DFT results

Task: estimate the rev-vdW-DF2//r2SCAN+rVV10 result for the reaction [C4H9S]* + AlEt3 → Et* + [C4H9S]AlEt2 (AlEt3 = triethylaluminium) at a full inhibitor layer of butanethiol (bound by BuSH → C4H9S* + ½ H2; 6.1 per nm²) on pristine W(110) (A = 1.48 nm² per cell) (remark: not checked against measurements; an inhibitor lifts off the surface, over an unknown barrier; from a constrained structure, not a true saddle).
Answer: E$_{TS}$ − E(separated reactants) 4.06 eV and activation energy from the adsorbed state 4.52 eV

Task: estimate the transition-state theory on optB88-vdW//r2SCAN+rVV10 result for the reaction [C4H10N]* + MoCl5 → Cl* + [C4H10N]MoCl4* at a full inhibitor layer of butylamine (bound by BuNH2 → C4H10N* + ½ H2; 5.6 per nm²), less one molecule per cell, on pristine TiN(100) (at a gas pressure of 10 Pa, in a 1.78 nm² simulation cell) (remark: not checked against measurements; from a constrained structure, not a true saddle; in the adsorbed product the ligand only bridges to the surface; no saddle was found; the product can fall back, so it assumes a further step that takes 1 s; the separated products may be too high; with estimated vibrations).
Answer: log10 of the site-normalized net reaction rate in s⁻¹ at 250 °C, with competing channels neglected -2.8, log10 of the site-normalized net reaction rate in s⁻¹ at 400 °C, with competing channels neglected -2.2 and log10 of the site-normalized net reaction rate in s⁻¹ at 550 °C, with competing channels neglected -1.8

Q: What does transition-state theory on rev-vdW-DF2//r2SCAN+rVV10 give for the reaction HfCl4 → HfCl3* + Cl* at a full inhibitor layer of dichlorodimethylsilane (bound by SiMe2Cl2 + H* → SiC2H6Cl* + HCl; 3.3 per nm²), less one molecule per cell, on amorphous HfO2 with 6.7 OH per nm² (1.19 nm² cell, gas at 10 Pa) (remark: not checked against measurements; an unconfirmed saddle; one patch of a glass that a learned potential made; the product can fall back, so it assumes a further step that takes 1 s; with estimated vibrations)?
A: The log10 of the site-normalized net reaction rate in s⁻¹ at 150 °C, with competing channels neglected is -7.9, the log10 of the site-normalized net reaction rate in s⁻¹ at 250 °C, with competing channels neglected is -8.8 and the log10 of the site-normalized net reaction rate in s⁻¹ at 350 °C, with competing channels neglected is -9.6.

Task: estimate the r2SCAN+rVV10 result for tetrakis(dimethylamido)hafnium adsorbed on a full inhibitor layer of 1-octanethiol (bound by OctSH → C8H17S* + ½ H2; 5.7 per nm²), less one molecule per cell, on pristine Ru(0001) (A = 1.57 nm² per cell) (remark: not checked against measurements; the reference layer relaxed to a lower form).
Answer: molecular adsorption energy (negative if bound) -0.62 eV

Q: What does r2SCAN+rVV10 give for the reaction Cl* + Hf(NEtMe)4 → NEtMe* + HfCl(NEtMe)3 (Hf(NEtMe)4 = tetrakis(ethylmethylamido)hafnium) on Cl-terminated α-cristobalite SiO$_2$(101) (4.9 Cl/nm²) (A = 1.63 nm² per cell) (remark: not checked against measurements)?
A: The ΔE, separated reactants → separated products is -1.05 eV and the overall reaction energy, separated reactants to separated products (annealed surface) is -1.16 eV.